Calculated properties

| compound | symmetry | functional | remark | result |
|---|---|---|---|---|
| BaCdAu2Zn | #22 | HSE06 | without LO-TO splitting | highest zone-center phonon frequency 123 cm⁻¹ |
| WReS3Se | P3m1 | vdW-DF-cx | doubtful: it includes the strain energy of another functional's geometry | formation energy -0.62 eV per atom |
| Ti2Ir | #139 | HSE06 | - | elastic constant C13 140.5 GPa; elastic constant C33 292.8 GPa; elastic constant C44 145.6 GPa; Poisson's ratio (Hill average) 0.245; longitudinal speed of sound in a polycrystal 5.961 km/s; transverse speed of sound in a polycrystal 3.463 km/s |
| W4S7Se | #8 | rVV10 | without LO-TO splitting | highest zone-center phonon frequency 413 cm⁻¹ |